Computed values

PBEsol run on K₅CuSbAs (#160) finished: elastic modulus C33 = 48.18 GPa, elastic modulus C44 = 1.97 GPa, VRH Poisson's ratio = 0.348
MS-PBEl run on TiCu₃ (#225) finished: formation energy per atom = -0.10 eV/atom
PBEsol run on Ga4AlBN6 (R3), +2% uniaxial strain along [0001], other dimensions held finished: E_strain = 5.040 meV atom⁻¹, σ_uniaxial (tensile > 0) = 7.850 GPa
PBEsol run on Li₆SbAs (#164), SL with (m, n) = (2, 2) finished: bulk modulus K = 33 GPa
SevenNet-0 (machine-learned potential) run on Pb3Sn2S3Se2 (R3m), at 2 GPa finished: volume per atom = 26.4 A^3/atom
r2SCAN run on AuSnSb (#216) finished: volume per atom = 26.1 A^3/atom
BLYP run on BaZrN₂ (#129), at a pressure of 8 GPa finished: min. optical phonon freq. at Γ (imag. as negative) = 85.38 1/cm
AM05+U run on Sn₄Zn₂S₃Se₃ (#156) finished: volume per atom = 30.4 A^3/atom
r²SCAN+rVV10 run on rhombohedral diarsenic tritelluride finished: calculated E_gap = 0.26 eV [expt.: As2Te3 (monoclinic, C2/m): band gap = 1.0 eV (0 K)]
r2SCAN run on Ca2InO3Cl (P4/nmm) finished: ρ_calc = 4.109 g/cm³, mean nearest-neighbor separation = 2.256 Å, lattice constant a = 4.064 Å, c = 13.62 Å, mean radius of the first coordination shell around the calcium site = 2.403 Å
PET-MAD-S 1.6 (machine-learned potential) run on Sc₂HfIr₂ (#164) (remark: without LO-TO splitting) finished: highest phonon wavenumber at q = 0 (without LO–TO splitting) = 248 1/cm
r2SCAN run on Nb6AlIn2C3 (Cm) finished: formation energy per atom = -0.56 eV/atom